DFT results

r2SCAN+rVV10 predicts that Ca2AuSb in Amm2 has a λ at the reflectance dip of 420 nm and a dip reflectivity R_dip of 39 %.

r2SCAN+rVV10 gives Bi12Ni4Ca in #204 a λ at the reflectance dip of 460 nm and a dip reflectivity R_dip of 58 %.

DFT (r2SCAN) predicts that Ba2Pt in Fm-3m has a λ at the reflectance dip of 500 nm and a dip reflectivity R_dip of 7 %.

DFT (r2SCAN) gives ZnNb6S8 in P-3 a λ at the reflectance dip of 660 nm and a dip reflectivity R_dip of 39 %.

DFT (r2SCAN) predicts that AgCu2SrSb2 in #164 has a λ at the reflectance dip of 700 nm and a dip reflectivity R_dip of 30 %.

DFT (r2SCAN) gives InAu6Cu in #123 a λ at the reflectance dip of 520 nm and a dip reflectivity R_dip of 50 %.

DFT (r2SCAN) predicts that Zr2Zn2GaAl in P-6m2 has a λ at the reflectance dip of 440 nm and a dip reflectivity R_dip of 43 %.

r2SCAN+rVV10 predicts that La4P2Te in #166 has a λ at the reflectance dip of 600 nm and a dip reflectivity R_dip of 22 %.